Calculated properties

Task: estimate the r2SCAN result for NaCd₂GaO₄ [I-42m, #121].
Answer: theoretical direct band gap 1.452 eV